Computed values

formula & case & theory & remark & stable charge across the gap of monolayer WSe2 [e] \\
\hline
O dangling bond (backed by two Al) with F in place of the O near the interface of amorphous Al2O3 on monolayer WSe2 & distance from interface 1 into the amorphous Al$_{2}$O$_{3}$: 1.5 Å & HISS & one site in one model; shallow levels aren't counted & 0.00 \\